| Formula | Symmetry | Theory | Result |
|---|---|---|---|
| Pd2HfIn | Fm-3m | r²SCAN | width of the hyperbolic energy window 0.00 eV; metric chroma (C*) 14; lightness L* 66; red–green coordinate a* 14; b* -2; minimum plasma frequency over polarization directions 4.59 eV |
| Hf$_{4}$SiN$_{3}$ | P6$_{3}$/mmc | r²SCAN | width of the hyperbolic energy window 0.00 eV; metric chroma (C*) 1; lightness L* 86; red–green coordinate a* 0.00; b* -1; minimum plasma frequency over polarization directions 4.57 eV |
| ordered Hf$_{0.2}$Ti$_{0.8}$Se$_{2}$ | P-3m1 | r2SCAN+D4 | width of the hyperbolic energy window 0.00 eV; metric chroma (C*) 14; lightness L* 69; red–green coordinate a* 3; b* 14; planar-surface α$_{s}$ 60 % |
| CuAsTe | Pnma | r²SCAN | width of the hyperbolic energy window 0.00 eV; metric chroma (C*) 1; lightness L* 69.3; red–green coordinate a* 1; b* 0.0; minimum plasma frequency over polarization directions 1.72 eV |
| Y3Au7Si4 | C2/m | r²SCAN | width of the hyperbolic energy window 0.00 eV; metric chroma (C*) 2.2; lightness L* 79; red–green coordinate a* -1; b* 2; minimum plasma frequency over polarization directions 2.98 eV |
| ordered ScTe$_{0.5}$S$_{0.5}$ | R3m | r²SCAN | width of the hyperbolic energy window 0.00 eV; metric chroma (C*) 11; lightness L* 67; red–green coordinate a* 6; b* 8; planar-surface α$_{s}$ 53 % |
| NbW$_{4}$ | C2/m | r²SCAN | width of the hyperbolic energy window 0.00 eV; metric chroma (C*) 3; lightness L* 79; red–green coordinate a* 2; b* 2; minimum plasma frequency over polarization directions 6.99 eV |
| Zr$_{3}$P | P4$_{2}$/n | r²SCAN | width of the hyperbolic energy window 0.00 eV; metric chroma (C*) 4; lightness L* 80; red–green coordinate a* 0.00; b* 4; minimum plasma frequency over polarization directions 1.45 eV |
| TaAu$_{3}$ | I4/mmm | r²SCAN | width of the hyperbolic energy window 0.00 eV; metric chroma (C*) 6.9; lightness L* 75; red–green coordinate a* 1; b* 7; minimum plasma frequency over polarization directions 4.31 eV |
| Sm2InGe2 | P4/mbm | r2SCAN+rVV10 | width of the hyperbolic energy window 0.00 eV; metric chroma (C*) 2; lightness L* 78; red–green coordinate a* 2; b* 1; minimum plasma frequency over polarization directions 3.19 eV |
| Sc$_{5}$Ga$_{2}$Bi | I4/mcm | r²SCAN | width of the hyperbolic energy window 0.00 eV; metric chroma (C*) 7; lightness L* 71; red–green coordinate a* 4; b* 6; minimum plasma frequency over polarization directions 1.98 eV |
| AuZn$_{2}$ | I4/mmm | r²SCAN | width of the hyperbolic energy window 0.00 eV; metric chroma (C*) 12; lightness L* 86; red–green coordinate a* 11; b* 4; minimum plasma frequency over polarization directions 8.45 eV |
| Ti$_{5}$CuGa$_{3}$ | P6$_{3}$/mcm | r²SCAN | width of the hyperbolic energy window 0.00 eV; metric chroma (C*) 3; lightness L* 73.4; red–green coordinate a* 3; b* 1; minimum plasma frequency over polarization directions 1.51 eV |
| Zr6P2N | C2/m | r²SCAN | width of the hyperbolic energy window 0.00 eV; metric chroma (C*) 2; lightness L* 77; red–green coordinate a* 0.00; b* 1; minimum plasma frequency over polarization directions 2.09 eV |
| Sc$_{3}$ReO | R-3c | r²SCAN | width of the hyperbolic energy window 0.00 eV; metric chroma (C*) 7; lightness L* 78; red–green coordinate a* 6; b* -3; minimum plasma frequency over polarization directions 2.93 eV |
| HoCoSn | Pnma | r²SCAN | width of the hyperbolic energy window 0.00 eV; metric chroma (C*) 1; lightness L* 72; red–green coordinate a* 1; b* 1; minimum plasma frequency over polarization directions 1.55 eV |
| Zr$_{3}$CdO | Cmcm | r²SCAN | width of the hyperbolic energy window 0.00 eV; metric chroma (C*) 5; lightness L* 79; red–green coordinate a* -2; b* 4; minimum plasma frequency over polarization directions 1.99 eV |
| KZr$_{5}$S$_{8}$ | C2/m | r²SCAN | width of the hyperbolic energy window 0.00 eV; metric chroma (C*) 16; lightness L* 47.7; red–green coordinate a* 7; b* -14; minimum plasma frequency over polarization directions 0.97 eV |
| Zr$_{4}$GeSb$_{7}$ | Pm | r²SCAN | width of the hyperbolic energy window 0.00 eV; metric chroma (C*) 1; lightness L* 77; red–green coordinate a* 0.00; b* -1; minimum plasma frequency over polarization directions 1.07 eV |
| LiSr3Al | Cmcm | r2SCAN+rVV10 | width of the hyperbolic energy window 0.00 eV; metric chroma (C*) 12; lightness L* 73; red–green coordinate a* 11; b* 3; minimum plasma frequency over polarization directions 2.18 eV |
| La2Ni4CuSb3 | P-4m2 | r²SCAN | width of the hyperbolic energy window 0.00 eV; metric chroma (C*) 5; lightness L* 73; red–green coordinate a* -2; b* 5; minimum plasma frequency over polarization directions 1.88 eV |
| Zr4SiC3 | P63/mmc | r²SCAN | width of the hyperbolic energy window 0.00 eV; metric chroma (C*) 3; lightness L* 75.4; red–green coordinate a* 1; b* 3; minimum plasma frequency over polarization directions 4.00 eV |
| Fe6CoGe | P4/mmm | r²SCAN | width of the hyperbolic energy window 0.00 eV; metric chroma (C*) 3; lightness L* 79; red–green coordinate a* 0.00; b* 3; minimum plasma frequency over polarization directions 5.26 eV |
| TiCrC2 | P63/mmc | r²SCAN | width of the hyperbolic energy window 0.00 eV; metric chroma (C*) 8; lightness L* 80; red–green coordinate a* -1; b* 8.1; planar-surface α$_{s}$ 42 % |